Compound	Space group	Method	Remark	Result
Y4Ti2Nb2O15	Imm2	r²SCAN	signs depend on the cell's orientation	NLO coefficient d33 -10.2 pm/V; NLO coefficient d31 -4.07 pm/V; NLO coefficient d32 -2.04 pm/V
ScP3O9	Cc	r²SCAN	signs depend on the cell's orientation	NLO coefficient d32 -0.83 pm/V; NLO coefficient d11 -0.48 pm/V; NLO coefficient d33 0.26 pm/V; NLO coefficient d31 0.22 pm/V; NLO coefficient d13 0.16 pm/V; NLO coefficient d12 -0.05 pm/V
ZnHf(SO4)3	R3c	r²SCAN	signs depend on the cell's orientation	NLO coefficient d33 -0.91 pm/V; NLO coefficient d22 0.76 pm/V; NLO coefficient d31 0.61 pm/V
IrSi3P2	P1	r²SCAN	signs depend on the cell's orientation	NLO coefficient d33 -103 pm/V; NLO coefficient d13 -44.8 pm/V; NLO coefficient d16 -31.8 pm/V; NLO coefficient d11 27.8 pm/V; NLO coefficient d12 17.4 pm/V; NLO coefficient d14 -14.7 pm/V